A vacant H site (VH) in H2 O2 P1 Rb1 (Pnma, #62) (Wyckoff site 4c, atomic coordinates -0.02, 0.25, 0.55) was studied in r2SCAN with HSE06 band edges (remark: From another starting structure this defect rearranged the whole cell, so a lower form exists, its energies are upper limits, and its levels may be wrong), where its transition level ε(0/+1) measured from the VBM equals 2.25 eV, its transition level ε(0/+1) measured down from the CBM equals 4.53 eV, its transition level ε(-1/0) measured from the VBM equals 4.34 eV and its transition level ε(-1/0) measured down from the CBM equals 2.44 eV.
Within PBE0, a C atom occupying an O lattice site paired with a Ge atom occupying a Zr lattice site (CO–GeZr) in monoclinic ZrO2 (P21/c, #14) is found to have a binding energy of the complex for (C_O-Ge_Zr)⁺² from C_O⁺² + Ge_Zr⁰ (isolated defects minus complex) of 3.03 eV and a binding energy of the complex for (C_O-Ge_Zr)⁻² from C_O⁻² + Ge_Zr⁰ (isolated defects minus complex) of 1.45 eV.
B on Si's site next to C on N's site in Si2N2O (Cmc21) was studied in DFT-HSE06 (remark: B_Si–C_N can rearrange into a lower defect), where its metastable transition level ε(0/+1) measured from the VBM equals 1.00 eV and its metastable transition level ε(0/+1) measured down from the CBM equals 5.61 eV.
A S atom occupying an O lattice site paired with H at an interstitial site (S_O–H_i) in monoclinic HfO2 (P21/c, #14) was studied in DFT-HSE06 (remark: a level of S_O–H_i may be missing), where its metastable transition level ε(+3/+4) measured from the VBM equals 0.50 eV, its metastable transition level ε(+3/+4) measured down from the CBM equals 5.18 eV, its metastable transition level ε(+2/+3) measured from the VBM equals 2.31 eV, its metastable transition level ε(+2/+3) measured down from the CBM equals 3.38 eV, its metastable transition level ε(+1/+2) measured from the VBM equals 1.35 eV and its metastable transition level ε(+1/+2) measured down from the CBM equals 4.34 eV.
A dilute Mg impurity in famatinite-type Cu3AsSe4 was studied in DFT-r2SCAN (remark: it replaces As; with a chemical potential of -0.28 eV for the replaced atom), where its ΔH_sol (elemental solute reference) equals -2.47 eV.
A S atom occupying an As lattice site paired with a Zn atom occupying a Ga lattice site (SAs–ZnGa) in As1 Ga1 was studied in DFT-r2SCAN, where its lowest obtained energy ΔE_min at 4.7 Å defect spacing and charge 0, measured from the closest-pair configuration equals 0.32 eV.
Within DFT-HSE06, a (100)-oriented titanite-type CaAlSiO4F surface (O termination above O and CaAlSiF, from the bulk band edges) is found to have an ionisation energy of 8.17 eV.
A La atom occupying an Al lattice site paired with a Zn atom occupying an Al lattice site (LaAl–ZnAl) in corundum (Al2O3) was studied in DFT-r2SCAN, where its transition level ε(0/+1) measured from the VBM equals 0.22 eV and its transition level ε(-1/0) measured from the VBM equals 1.09 eV.
Within r2SCAN+rVV10 with HSE06 band edges, H at an interstitial site (H_i) in Ag2 Se1 Sn1 Te2 (Cmc21, #36) (remark: further charges may be stable) is found to have a transition level ε(-1/+1) measured from the VBM of 0.52 eV and a transition level ε(-1/+1) measured down from the CBM of 0.01 eV.
Within r2SCAN+rVV10, Pa1 Sb1 Se4 (C2/m, #12) is found to have a volume of 29.8 A^3/atom.
Within DFT-HSE06, the (110) surface of Nd3Au3Bi4 (I-43d) (ending in 2 Bi over NdAu, from the bulk band edges) (remark: 4f levels left out) is found to have an E_vac − E_CBM of 4.12 eV.
Within r2SCAN with HSE06 band edges, a vacant Se site (VSe) in Se3 Si1 Y1 (P21/c, #14) (4e (0.28, 0.69, 0.93), under optimal growth conditions for forming this defect) (remark: further charges may be stable) is found to have a formation energy (charge -4, Fermi level at VBM) of 10.93 eV.
The (10-10) surface of Ti6ON2 (P-31m) (ending in half a plane of Ti2O over Ti2N) was studied in DFT-r2SCAN, where its workfunction equals 3.21 eV.
Within r2SCAN+rVV10 with HSE06 band edges, Si on Al's site in CuZn2AlTe4 (I-42m) is found to have a transition level ε(0/+1) measured from the VBM of 1.35 eV, a transition level ε(0/+1) measured down from the CBM of 0.91 eV, a transition level ε(-1/0) measured from the VBM of 1.49 eV and a transition level ε(-1/0) measured down from the CBM of 0.76 eV.
A N atom occupying a Se lattice site (NSe) in In2 Se3 Te1 Zn1 (P1, #1) (site at 0.39 0.92 0.26, multiplicity 1, Wyckoff letter a) was studied in DFT-HSE06 (remark: further charges may be stable), where its transition level ε(-1/0) measured from the VBM equals 0.64 eV and its transition level ε(-1/0) measured down from the CBM equals 1.02 eV.
Within r2SCAN with HSE06 band edges, a K atom occupying a Ba lattice site (KBa) in Ba1 O9 Rb1 Sc1 Si3 (P21/c, #14) (remark: further charges may be stable) is found to have a transition level ε(-1/0) measured from the VBM of 1.48 eV and a transition level ε(-1/0) measured down from the CBM of 5.02 eV.